- B₂O₆TiYb₂ [C2/m, #12]: r2SCAN+U shifted to the HSE06 gap refractive index at 589 nm (at 25° from c) 2.65, refractive index at 589 nm (at 11° from b) 2.67, refractive index at 589 nm (at 52° from a) 3.01
- BrGa [C2/m, #12]: r2SCAN+rVV10 shifted to the HSE06 gap refractive index at 589 nm (along b) 2.81, refractive index at 589 nm (nearly perpendicular to the ab plane) 2.16, refractive index at 589 nm (at 8° from a) 2.26
- O₅PaRb₅ [C2/c, #15]: r2SCAN shifted to the HSE06 gap refractive index at 589 nm (along b) 1.73, refractive index at 589 nm (at 30° from a) 1.76, refractive index at 589 nm (at 14° from c) 1.78
- F₄Mn [I4₁md, #109]: r2SCAN+U shifted to the HSE06 gap refractive index at 589 nm (across c) 1.80, refractive index at 589 nm (along c) 1.77